Calculated properties

formula & symmetry & functional & remark & excess enthalpy over a mechanical mixture of R32 ScGaO3 and R32 ScAlO3 [meV/atom] \\
\hline
ordered ScAl0.25Ga0.75O3 & R3 & r2SCAN0 & doubtful: it includes the strain energy of another functional's geometry & 0.332 \\